First-principles data

* InGaSSe (R3m), sheet, 1 layer: LDA (remark: doubtful) electron affinity 4.00 eV